Simulation summary

r2SCAN predicts that InNbWN4 in C2 has a D<sub>calc</sub> of 8.49 g cm⁻³, an energy relative to competing phases of 71 meV/atom and a cohesive energy of 5.70 eV/atom.

r2SCAN predicts that CaNi<sub>5</sub>N<sub>4</sub> in No. 2 has a D<sub>calc</sub> of 5.26 g cm⁻³, an energy relative to competing phases of 86 meV/atom, a cohesive energy of 4.60 eV/atom and a total density of states (TDOS) at E<sub>F</sub> of 0.40 per eV per atom.

r2SCAN+U predicts that TaWO<sub>5</sub> in No. 15 has a D<sub>calc</sub> of 8.67 g cm⁻³ and an energy relative to competing phases of 29 meV/atom.

r2SCAN predicts that CoNiB in No. 69 has a D<sub>calc</sub> of 8.28 g cm⁻³, an energy relative to competing phases of 20 meV/atom, a cohesive energy of 5.41 eV/atom and a total density of states (TDOS) at E<sub>F</sub> of 0.54 per eV per atom.

r2SCAN+rVV10 gives cadmium telluride in No. 205 a D<sub>calc</sub> of 6.34 g cm⁻³, an energy relative to competing phases of 58 meV/atom and a cohesive energy of 2.36 eV/atom. Measurements on CdTe (ZnS type, F-43m) find a cohesive energy of 99 kcal/mol (atomization enthalpy at 298 K, thermochemical cycle). Measurements on CdTe (cubic, F-43m) find a density of 5.86 g/cm³.

r2SCAN gives A15 tantalum (nonmagnetic calculation) a D<sub>calc</sub> of 16.24 g cm⁻³, a cohesive energy of 7.94 eV/atom and a total density of states (TDOS) at E<sub>F</sub> of 0.479 per eV per atom. Experimentally, Ta (Im-3m) has a density of 16600 kg/m³ (at STP) and a cohesive energy of 8.089 eV per atom (0 K).

r2SCAN predicts that magnesium cyanamide in No. 122 has a D<sub>calc</sub> of 3.51 g cm⁻³, an energy relative to competing phases of 570 meV/atom and a cohesive energy of 4.91 eV/atom.

r2SCAN gives Ba<sub>3</sub>V<sub>4</sub>Ag<sub>3</sub> in No. 63 a D<sub>calc</sub> of 5.69 g cm⁻³, an energy relative to competing phases of 224 meV/atom, a cohesive energy of 3.28 eV/atom and a total density of states (TDOS) at E<sub>F</sub> of 0.70 per eV per atom.

r2SCAN+rVV10 predicts that Ag<sub>2</sub>InSbO<sub>6</sub> in No. 2 has a D<sub>calc</sub> of 7.02 g cm⁻³, an energy relative to competing phases of 24 meV/atom, a cohesive energy of 4.01 eV/atom and a total density of states (TDOS) at E<sub>F</sub> of 0.16 per eV per atom.

r2SCAN+rVV10 gives TaNbSb<sub>2</sub> in No. 139 a D<sub>calc</sub> of 9.47 g cm⁻³, an energy relative to competing phases of 142 meV/atom, a cohesive energy of 5.33 eV/atom and a total density of states (TDOS) at E<sub>F</sub> of 0.34 per eV per atom.

r2SCAN+U gives ZnFeO<sub>2</sub> in No. 29 a D<sub>calc</sub> of 5.24 g cm⁻³ and an energy relative to competing phases of 43 meV/atom.

r2SCAN predicts that Hg<sub>6</sub>Ti<sub>2</sub>VS<sub>6</sub> in No. 148 has a D<sub>calc</sub> of 7.52 g cm⁻³, a cohesive energy of 3.10 eV/atom and a total density of states (TDOS) at E<sub>F</sub> of 0.42 per eV per atom.

r2SCAN+rVV10 predicts that VSe5 in Cmcm has a D<sub>calc</sub> of 5.17 g cm⁻³, an energy relative to competing phases of 15 meV/atom, a cohesive energy of 3.49 eV/atom and a total density of states (TDOS) at E<sub>F</sub> of 0.02 per eV per atom.

r2SCAN+U predicts that ZnNi<sub>3</sub>O<sub>4</sub> in No. 123 has a D<sub>calc</sub> of 6.82 g cm⁻³ and an energy relative to competing phases of 27 meV/atom.

r2SCAN gives NaMn<sub>6</sub>N<sub>9</sub> in No. 189 a D<sub>calc</sub> of 3.98 g cm⁻³, an energy relative to competing phases of 374 meV/atom, a cohesive energy of 4.07 eV/atom and a total density of states (TDOS) at E<sub>F</sub> of 0.38 per eV per atom.

r2SCAN+rVV10 gives Y<sub>2</sub>IrSe<sub>5</sub> in No. 12 a D<sub>calc</sub> of 7.24 g cm⁻³, an energy relative to competing phases of 34 meV/atom and a cohesive energy of 5.21 eV/atom.